First-principles data

With PBE+D3(BJ), we obtain for GaS [R-3m] (-1% uniaxial strain parallel to [1-100]) a mean transverse strain ε_trans of 0.237 %.
Calculations on ordered Sn0.75Si0.25 [P3m1] (-2.25% uniaxial strain parallel to [0001]) with DFT-PBEsol yield a mean transverse strain ε_trans of 0.477 %.
Calculations on PbSe4SnZn [I-4] (+2% uniaxial strain parallel to [001]) with DFT (r2SCAN) yield a mean transverse strain ε_trans of -0.495 %.
With DFT-PBE, we obtain for InAlN2 [P3m1] (+2% uniaxial strain along [0001]) a mean transverse strain ε_trans of -0.455 %.
With DFT (LDA), we obtain for Cr2S3 [R-3] (+2.4% uniaxial strain parallel to [0001]) a mean transverse strain ε_trans of -0.689 %.
Calculations on CCdSeZr [P3m1] (+2% uniaxial strain parallel to [0001]) with DFT-PBE yield a mean transverse strain ε_trans of -0.239 %.
With DFT-PBE, we obtain for NbP [I41md] (+3% uniaxial strain parallel to [001]) a mean transverse strain ε_trans of -0.769 %.
With PBE+D3(BJ), we obtain for ordered W0.5Mo0.5S2 [P-6m2] (+2% uniaxial strain parallel to [1-100]) a mean transverse strain ε_trans of -0.336 %.